We ran r2SCAN+rVV10 on Cu3SbS4 (P-43m, #215) and found that its electronic DOS in a window of about ±0.2 eV centered on the Fermi energy is 0.222 states/eV per atom.
When Ni3Sn (I4/mmm) is calculated with WC, the electronic DOS in a window of about ±0.2 eV centered on the Fermi energy is 0.644 states/eV per atom and the mean magnitude of the group velocity on the Fermi surface is 3.969 10⁵ m/s.
We ran r²SCAN on Nb2Pd3 (Immm, #71) (uniaxial strain ∥ [010]: +3%) and found that its electronic DOS in a window of about ±0.2 eV centered on the Fermi energy is 0.704 states/eV per atom, its strain energy is 7.001 meV/atom and its uniaxial stress (+ tensile, − compressive) is 4.800 GPa.
When Hf2Mn3Fe (R-3m, #166) (uniaxial strain ∥ [0001]: -1%) is calculated with GGA-PBEsol, the electronic DOS in a window of about ±0.2 eV centered on the Fermi energy is 0.941 states/eV per atom, the DOS spin polarization near EF is 14.88 %, the maximum atom-resolved spin moment is 1.495 Bohr magnetons, the strain energy is 1.042 meV/atom and the uniaxial stress (+ tensile, − compressive) is -2.429 GPa.
When Ir2Ni2GeSi (P4mm) is calculated with GGA-PBEsol, the electronic DOS in a window of about ±0.2 eV centered on the Fermi energy is 0.851 states/eV per atom, the VRH shear modulus G is 59.62 GPa, the Hill-averaged Young's modulus is 165.6 GPa, the C11 is 297.9 GPa, the C12 is 220.6 GPa and the C13 is 204.9 GPa.
We ran optB86b-vdW on NiCuAl (Imma, #74) and found that its electronic DOS in a window of about ±0.2 eV centered on the Fermi energy is 0.483 states/eV per atom.
When Y4Al2O (I4/mmm, #139) is calculated with LDA (remark: doubtful: the average over energy may be far from the value at the Fermi level itself, and can even change the other way), the electronic DOS in a window of about ±0.2 eV centered on the Fermi energy is 0.619 states/eV per atom.
When Cu2TeS (Cmc21) is calculated with HSE, the electronic DOS in a window of about ±0.2 eV centered on the Fermi energy is 0.031 states/eV per atom.
We ran M06-SX on Ru and found that its electronic DOS in a window of about ±0.2 eV centered on the Fermi energy is 0.540 states/eV per atom and its mean magnitude of the group velocity on the Fermi surface is 10.21 10⁵ m/s.
We ran rVV10 on Ti2SiPTe2 (P-4m2, #115) (same cell size and shape as Hf2SiPTe2) and found that its electronic DOS in a window of about ±0.2 eV centered on the Fermi energy is 0.354 states/eV per atom.
We ran mBEEF on NiCu (Pmma, #51) (same cell size and shape as PtCu) and found that its electronic DOS in a window of about ±0.2 eV centered on the Fermi energy is 0.727 states/eV per atom, its mean magnitude of the group velocity on the Fermi surface is 3.875 10⁵ m/s, its DOS spin polarization near EF is -54.36 % and its maximum atom-resolved spin moment is 0.749 Bohr magnetons.
When Ca2IrB (R3m, #160) is calculated with LDA (VWN), the electronic DOS in a window of about ±0.2 eV centered on the Fermi energy is 0.591 states/eV per atom.
When YGe3 (Cmcm) is calculated with LDA, the electronic DOS in a window of about ±0.2 eV centered on the Fermi energy is 0.315 states/eV per atom.
In experiments on unstrained LaFeO3 (orthorhombic perovskite, Pnma), the ordered moment is 4.4 μB (for Fe, neutron diffraction). We ran PBEsol+SOC on rhombohedral LaFeO3 ((0001) in-plane biaxial strain of +1.2%) and found that its electronic DOS in a window of about ±0.2 eV centered on the Fermi energy is 0.558 states/eV per atom, its maximum atom-resolved spin moment is 3.269 Bohr magnetons and its largest single-atom μ_orb (magnitude) is 0.057 Bohr magnetons.
We ran r²SCAN on Be5Cu (F-43m) and found that its electronic DOS in a window of about ±0.2 eV centered on the Fermi energy is 0.148 states/eV per atom, its Drude plasma energy ħω_p averaged over directions is 6.272 eV and its product of resistivity and electron mean free path, averaged over directions is 11.88 10⁻¹⁶ Ω m².
When Hf2GaAl3 (R-3m) is calculated with optB88-vdW, the electronic DOS in a window of about ±0.2 eV centered on the Fermi energy is 0.350 states/eV per atom.
When SnSiGe2 (P3m1, #156) (P = 6 GPa) is calculated with MS2, the electronic DOS in a window of about ±0.2 eV centered on the Fermi energy is 0.064 states/eV per atom.
When In2GaNSb2 (P3m1) (+3% biaxial strain in the (11-20) plane, other dimensions held) is calculated with r2SCAN+SOC, the electronic DOS in a window of about ±0.2 eV centered on the Fermi energy is 0.176 states/eV per atom, the strain energy is 17.93 meV/atom and the average in-plane stress (tensile positive) is 3.333 GPa.
When MgPtNiAl (F-43m, #216) is calculated with HISS, the electronic DOS in a window of about ±0.2 eV centered on the Fermi energy is 0.337 states/eV per atom and the mean magnitude of the group velocity on the Fermi surface is 9.389 10⁵ m/s.
We ran LDA on AuB (P-3m1, #164) and found that its electronic DOS in a window of about ±0.2 eV centered on the Fermi energy is 0.361 states/eV per atom and its mean magnitude of the group velocity on the Fermi surface is 7.315 10⁵ m/s.
When Au2Cu2SnIn (I4mm, #107) is calculated with PBEsol+D3(BJ), the electronic DOS in a window of about ±0.2 eV centered on the Fermi energy is 0.294 states/eV per atom.
When TiCrMo (Imma, #74) is calculated with PBEsol+SOC, the electronic DOS in a window of about ±0.2 eV centered on the Fermi energy is 0.606 states/eV per atom.
We ran r²SCAN on LaCo2B2 (I4/mmm) (-2% biaxial strain in the (001) plane) and found that its electronic DOS in a window of about ±0.2 eV centered on the Fermi energy is 0.442 states/eV per atom, its Drude plasma energy ħω_p averaged over directions is 3.939 eV, its basal-plane Drude plasma energy ħω_p is 3.719 eV, its Drude plasma energy ħω_p along the c axis is 4.347 eV, its product of resistivity and electron mean free path, averaged over directions is 13.73 10⁻¹⁶ Ω m² and its in-plane ρλ product is 15.12 10⁻¹⁶ Ω m².
We ran GGA-PBEsol on HfZrIn (P4/nmm, #129) (biaxially strained by -3.6% in the (110) plane, cell otherwise fixed) and found that its electronic DOS in a window of about ±0.2 eV centered on the Fermi energy is 0.866 states/eV per atom, its strain energy is 53.39 meV/atom and its average in-plane stress (tensile positive) is -11.73 GPa.
We ran GGA-PBEsol on Zr2WGe2Si4 (C222, #21) and found that its electronic DOS in a window of about ±0.2 eV centered on the Fermi energy is 0.248 states/eV per atom, its VRH shear modulus G is 120.3 GPa, its Hill-averaged Young's modulus is 288.4 GPa, its Poisson's ratio (Voigt–Reuss–Hill average) is 0.198, its isotropic aggregate VP is 6.585 km s⁻¹ and its speed of sound (shear waves, polycrystal) is 4.039 km s⁻¹.
We ran HSE on Lu2SbO2 (I4/mmm) and found that its electronic DOS in a window of about ±0.2 eV centered on the Fermi energy is 0.099 states/eV per atom.
When MoPd4 (R-3m, #166) ((0001) in-plane biaxial strain of +0.75%) is calculated with r²SCAN, the electronic DOS in a window of about ±0.2 eV centered on the Fermi energy is 1.248 states/eV per atom, the strain energy is 2.156 meV/atom and the average in-plane stress (tensile positive) is 2.932 GPa.
When NbCuZn (P-6m2, #187) (same cell size and shape as NbIrZn) is calculated with GGA-PBEsol, the electronic DOS in a window of about ±0.2 eV centered on the Fermi energy is 0.671 states/eV per atom, the mean magnitude of the group velocity on the Fermi surface is 3.209 10⁵ m/s, the Drude plasma energy ħω_p averaged over directions is 4.430 eV, the Drude plasma energy ħω_p along the c axis is 6.278 eV, the product of resistivity and electron mean free path, averaged over directions is 10.64 10⁻¹⁶ Ω m² and the in-plane ρλ product is 19.96 10⁻¹⁶ Ω m².
We ran WC on Al2RuGa3 (R-3m, #166) (same cell size and shape as Mg2RuGa3) and found that its electronic DOS in a window of about ±0.2 eV centered on the Fermi energy is 0.556 states/eV per atom.
When Cu2InGa (P4/mmm, #123) (same cell size and shape as Ir2InGa) is calculated with LDA, the electronic DOS in a window of about ±0.2 eV centered on the Fermi energy is 0.352 states/eV per atom and the mean magnitude of the group velocity on the Fermi surface is 10.12 10⁵ m/s.
When Ag3Ga (Pm-3m, #221) is calculated with WC, the electronic DOS in a window of about ±0.2 eV centered on the Fermi energy is 0.331 states/eV per atom and the mean magnitude of the group velocity on the Fermi surface is 10.80 10⁵ m/s.
We ran mBEEF on Cu3AsS4 (P-43m, #215) and found that its electronic DOS in a window of about ±0.2 eV centered on the Fermi energy is 0.304 states/eV per atom.